DFT results

RhBaCsO3 in C2/m; r2SCAN; average volume per atom: 19.7 Å³ per atom
AuRh2Zr3 in P4/mmm; r2SCAN; shortest Zr–Rh bond length: 2.82 Å; shortest Zr–Au bond length: 2.99 Å